Simulation summary

Crystal  Symmetry  System  Functional  Remark  Result
Ge2 La1 Mn1 Nb1  #119  (1 0 0) surface, 8.1 Å film  rev-vdW-DF2  doubtful: it includes the strain energy of another functional's geometry  γ<sub>surf</sub> 1.80 J/m²
Ag8 Ga1  #139  neutral missing silver atom (next to 10 Ag and 2 Ga), 27-atom cell  r2SCAN-L  -  DOS within ~0.4 eV of E<sub>F</sub> 0.294 states/eV per atom
Be1 Sb2 Si1  #122  (1 1 0) surface, 12.3 Å film  DFT-LDA  -  electron affinity 4.83 eV
Hf4TaSSe9  P1  neutral Se vacancy (site 9 of 9), 30-atom cell  r2SCAN+D3(BJ)  -  DOS within ~0.4 eV of E<sub>F</sub> 0.217 states/eV per atom
Ga1 In7 Se4 Te4  #6  -  HISS  -  calculated maximum gap around the Fermi energy 1.044 eV; calculated energy gap between occupied and unoccupied states 1.044 eV
WAlO4  C2/m  B substituting for Al, 1 in 8  r2SCAN meta-GGA  doubtful: the cells may differ in a second way, such as a distortion that only some of them made, so their differences needn't come from the stated change  calculated maximum gap around the Fermi energy 1.111 eV; calculated energy gap between occupied and unoccupied states 1.111 eV
Ru3 Ti2 Y1  #123  (1 1 0) surface, 8.8 Å film  GGA-PBEsol  doubtful  DOS within ~0.2 eV of E<sub>F</sub> 0.907 states/eV per atom
Zr2CoZn  P4/mmm  neutral Zn-on-Co antisite, 32-atom cell  r2SCAN meta-GGA  -  DOS within ~0.4 eV of E<sub>F</sub> 0.631 states/eV per atom; spin polarisation near the Fermi level 5.55 %; net spin magnetic moment per cell 2.014 μB; maximum atom-resolved spin moment 1.661 μB
triclinic CaGe<sub>2</sub>O<sub>5</sub>  -  hafnium-on-calcium substitution, 1 in 4  DD-RSH-CAM+SOC  -  calculated maximum gap around the Fermi energy 4.332 eV; calculated energy gap between occupied and unoccupied states 4.332 eV
Na2AgCl3  I4/mmm  (110) surface, 11.1 Å film  TASK  -  calculated E<sub>g</sub> (direct) 4.411 eV
Ba1 Mn1 P2 S8  #147  arsenic-on-phosphorus substitution, 1 in 6  SOGGA  -  net spin magnetic moment per cell 8.994 μB; maximum atom-resolved spin moment 2.772 μB
Ag2 Mg1 Se3 Sn1 Te1  #8  -  HSE06 hybrid DFT  -  calculated energy band gap 0.91 eV